Calculated properties

When the (100) surface of CaGa2Al2 (space group P4/nmm) (6.4 Å film) is calculated with HSE06 (remark: doubtful: it includes the strain energy of another functional's geometry), the surface energy per unit area is 0.84 J/m².
We ran PBEsol on the point defect Bi_Te in Sn3Te2S2 (space group P-1) (substituted fraction x = 1/10) and found that its mean density of states in a window of roughly ±0.4 eV centred on E_F is 0.360 states/eV per atom.
When the point defect As_Se in SiSSe (space group Cmmm) (substituted fraction x = 1/16) is calculated with PBEsol+D3(BJ), the cell spin magnetic moment is 1 μ_B and the largest single-site spin moment (m_max) is 0.657 μ_B.
When the (100) surface plane of MoCo2Pt (space group I-4m2) (d_slab = 5.5 Å) is calculated with r2SCAN, the average nearest-neighbor distance is 2.587 Å, the slab thickness between the outermost nuclei is 3.698 Å and the shortest interatomic distance is 2.525 Å.
We ran HSE06 on the point defect S_P (site 3 of 3) in CuSi2P3 (space group Cc) (substituted fraction x = 1/18) and found that its calculated largest E_g near the Fermi energy is 0.898 eV and its calculated gap between the highest occupied and lowest unoccupied levels is 0.000 eV.
When InAl3Sb4 (space group P-4m2) is calculated with HSE06, the calculated largest E_g near the Fermi energy is 1.566 eV and the calculated gap between the highest occupied and lowest unoccupied levels is 1.566 eV.
When a neutral Br vacancy in Li2PdBr6 (space group P-31m) (27-atom cell) is calculated with LDA, the calculated largest E_g near the Fermi energy is 0.252 eV and the calculated gap between the highest occupied and lowest unoccupied levels is 0.252 eV.
When P substituting for Ge (site 1 of 8) in SnGe8Si3 (space group P3m1) (1 in 32) is calculated with OFR2 (remark: doubtful: the moment doesn't fit the electron count, so bands are partly filled on this k-mesh), the calculated gap between the highest occupied and lowest unoccupied levels is 0.000 eV.